1. Mg3Y2Co2 [Cmmm]: PBEsol bulk modulus B 51 GPa
2. Fe3Ir [P63/mmc], -1.5% biaxial strain in the (0001) plane: PBEsol computed band-gap energy 0.00 eV
3. Co2Nb3Ge4 [C2/m]: LDA DOS near EF (about ±0.2 eV) 0.743 states/eV per atom, spin polarization around the Fermi energy -2.48 %, largest single-site spin moment (m_max) 0.261 μB
4. monoclinic C2N4O4S3 [C2/c]: mBEEF (remark: doubtful: it includes the strain energy of another functional's geometry) formation energy 0.16 eV per atom
5. orthorhombic CuPtWNb [Pmm2]: r²SCAN DOS near EF (about ±0.2 eV) 0.646 states/eV per atom, Fermi velocity averaged over the Fermi surface 4.115 10⁵ m/s
6. Ni12AlP3 [P4/mmm]: HSE06 average volume per atom 10.4 Å³ per atom
7. Mg2Cd2ZnS5 [Cm]: MACE-MPA-0 (machine-learned potential) (remark: without LO-TO splitting) ω_max(Γ) 337 1/cm
8. monoclinic SnSi4Ge4C [Cm], biaxially strained by +0.75% in the (100) plane: HSE06 strain energy per atom 1.348 meV per atom, average in-plane stress (tensile positive) 1.429 GPa
9. triclinic potassium hydrogen selenite [P-1]: PBEsol computed minimum direct band gap 4.375 eV
10. Ta3MoN2 [P3m1], -1.5% biaxial strain in the (0001) plane: PET-MAD-S 1.6 (machine-learned potential) average volume per atom 12.9 Å³ per atom
11. cubic Al4As3N [Pm-3m]: RPA@r2SCAN formation energy -0.06 eV per atom
12. SOCl2 [P21/m]: v2-sregTM harmonic mean of the directional hole effective masses 2.930 m_e